Simulation summary

Ge vacancy defect near the (001) Ge/HfO2 interface, Ge side of interface 1 (upper Ge(001) face adjoining HfO2), depth 4.7 Å, site with 4 Ge neighbors / hybrid DFT (HSE06) (remark: one site in one model; one charge is only metastable; this method missed its lab check; includes rebonding) / vertical charge transition level above the Ge VBM (charge +1 → 0): 0.27 eV / Franck-Condon shift in the final state of the +1 → 0 charge transition: 0.53 eV / vertical charge transition level above the Ge VBM (charge 0 → +1): -0.42 eV / Franck-Condon shift in the final state of the 0 → +1 charge transition: 0.16 eV / configuration-coordinate difference ΔQ between the +1 and 0 charge states: 17.2 amu^½ Å
Ge vacancy defect near the (001) Ge/Al2O3 interface, Ge side of interface 1 (upper Ge(001) face adjoining Al2O3), depth 3.3 Å, site with 4 Ge neighbors / hybrid DFT (HSE06) (remark: one site in one model; one charge is only metastable; not converged with the cell's size; this method missed its lab check) / vertical charge transition level above the Ge VBM (charge -3 → -4): 1.10 eV / Franck-Condon shift in the final state of the -3 → -4 charge transition: 0.11 eV / vertical charge transition level above the Ge VBM (charge -4 → -3): 0.86 eV / Franck-Condon shift in the final state of the -4 → -3 charge transition: 0.13 eV / configuration-coordinate difference ΔQ between the -3 and -4 charge states: 2.7 amu^½ Å